First-principles data

r²SCAN+rVV10 gives the reaction Co(C5H5)* + H2 → CoH(C5H5)* + H* (with that H on an atom that held the fragment) on O-Co(C5H5)*-modified a-Al2O3 (7.2 OH per square nanometre), the chemisorbed product of O-H* + CoCp2 → O-Co(C5H5)* + CpH (in-plane cell area 1.11 nm²) (remark: one patch of a glass that a learned potential made; the precursor's own reaction is doubtful; the reference surface isn't in its lowest form; the slab has a lower form) a H-O distance at the transition state (a bond that the reaction forms) of 1.14 Å, a Co-H distance at the transition state (a bond that the reaction forms) of 1.53 Å, a H-H distance at the transition state (a bond that the reaction breaks) of 1.20 Å and a lower bound on the transition state's imaginary frequency of 176 cm-1.
r²SCAN+rVV10 predicts that the reaction Mo(CO)2(NO)* + H2 → MoH(CO)2(NO)* + H* (with that H on an atom that held the fragment) on Cu2O(100) with 5.6 bridging OH per nm² (a model of copper's native oxide), carrying the product of O-H* + Mo(MeCp)(CO)2(NO) → O-Mo(CO)2(NO)* + MeCpH (in-plane cell area 1.43 nm²) has a H-O distance at the transition state (a bond that the reaction forms) of 1.17 Å, a Mo-H distance at the transition state (a bond that the reaction forms) of 1.90 Å, a H-H distance at the transition state (a bond that the reaction breaks) of 1.12 Å, a lower bound on the transition state's imaginary frequency of 1135 cm-1 and a zero-point correction to the transition-state energy (relative to the separated reactants) of 0.09 eV.
r²SCAN+rVV10 predicts that the reaction Ru(cymene)(chd·H)* + H2 → RuH(cymene)(chd·H)* + H* (with that H on an atom that held the fragment, and then RuC16H24 leaves to the gas) on non-crystalline TiO2 (OH coverage 4.1 nm⁻²) carrying the adduct of O-H* + Ru(cymene)(chd) → O-Ru(cymene)(chd·H)* (in-plane cell area 1.46 nm²) (remark: one patch of a glass that a learned potential made) has a H-O distance at the transition state (a bond that the reaction forms) of 2.11 Å, a Ru-H distance at the transition state (a bond that the reaction forms) of 2.26 Å, a H-H distance at the transition state (a bond that the reaction breaks) of 0.76 Å and a lower bound on the transition state's imaginary frequency of 245 cm-1.
r²SCAN+rVV10 gives the reaction Mo(CO)3(cht·H)* + H2 → MoH(CO)3(cht·H)* + H* (with that H on an atom that held the fragment) on methylated amorphous SiO2 (a model of SiOCH), with 2.8 Si-CH3 and 1.4 OH per nm², carrying the product of O-H* + Mo(cht)(CO)3 → O-Mo(CO)3(cht·H)* (in-plane cell area 1.45 nm²) (remark: one patch of a glass that a learned potential made; the precursor's own reaction is doubtful; the slab may have a lower form) a H-O distance at the transition state (a bond that the reaction forms) of 1.32 Å, a Mo-H distance at the transition state (a bond that the reaction forms) of 1.90 Å, a H-H distance at the transition state (a bond that the reaction breaks) of 0.98 Å and a lower bound on the transition state's imaginary frequency of 927 cm-1.
r²SCAN+rVV10 gives the reaction MoOF3* + H2 → MoHF3(OH)* on m-ZrO2(-111), hydroxylated with 4.5 μ2-OH per nm², bearing the product of O-H* + MoOF4 → O-MoOF3* + HF (in-plane cell area 1.33 nm²) a H-O distance at the transition state (a bond that the reaction forms) of 1.29 Å, a Mo-H distance at the transition state (a bond that the reaction forms) of 1.87 Å, a H-H distance at the transition state (a bond that the reaction breaks) of 1.02 Å and a lower bound on the transition state's imaginary frequency of 1520 cm-1.
r²SCAN+rVV10 predicts that the reaction C5H7O2* + H* → Hacac at a full inhibitor layer of acetylacetone (enol) (bound by Hacac + OH* → C5H7O2* + H2O; 2.5 per nm²) on native-oxide model for ruthenium consisting of a disordered RuO2 layer on Ru(0001) with 3.8 OH per square nanometre (in-plane cell area 1.57 nm²) (remark: a structure isn't fully relaxed; its electronic state is in doubt; one patch of a glass that a learned potential made; other bonds change too) has a H-O distance at the transition state (a bond that the reaction forms) of 1.22 Å, a O-H distance at the transition state (a bond that the reaction breaks) of 1.20 Å, a O-Ru distance at the transition state (a bond that the reaction breaks, shortest of 3) of 2.14 Å, a O-Ru distance at the transition state (a bond that the reaction breaks, longest of 3) of 3.58 Å, a lower bound on the transition state's imaginary frequency of 983 cm-1 and a zero-point correction to the activation barrier of -0.18 eV.
r²SCAN+rVV10 predicts that the reaction C3H7O* + H2 → iPrOH + H* at a full inhibitor layer of isopropanol (bound by iPrOH → C3H7O* + ½ H2; 3.4 per nm²) on bare Cu(111) surface (in-plane cell area 1.48 nm²) has a H-O distance at the transition state (a bond that the reaction forms) of 1.33 Å, a H-H distance at the transition state (a bond that the reaction breaks) of 0.95 Å, a O-Cu distance at the transition state (a bond that the reaction breaks, shortest of 3) of 2.07 Å, a O-Cu distance at the transition state (a bond that the reaction breaks, longest of 3) of 2.89 Å, a lower bound on the transition state's imaginary frequency of 849 cm-1 and a zero-point correction to the transition-state energy (relative to the separated reactants) of 0.07 eV.
r²SCAN+rVV10 predicts that the reaction Ru(C5H5)(CO)2* + H2 → RuH(C5H5)(CO)2* + H* (with that H on an atom that held the fragment, and then RuC7H6O2 leaves to the gas) on amorphous WO3 with 4.1 OH per nm² (a model of tungsten's native oxide), carrying the product of O-H* + RuCpEt(CO)2 → O-Ru(C5H5)(CO)2* + C2H6 (in-plane cell area 1.46 nm²) (remark: one patch of a glass that a learned potential made; the precursor's own reaction is doubtful) has a H-O distance at the transition state (a bond that the reaction forms) of 2.08 Å, a Ru-H distance at the transition state (a bond that the reaction forms) of 2.37 Å, a H-H distance at the transition state (a bond that the reaction breaks) of 0.76 Å, a lower bound on the transition state's imaginary frequency of 282 cm-1 and a zero-point correction to the transition-state energy (relative to the separated reactants) of 0.07 eV.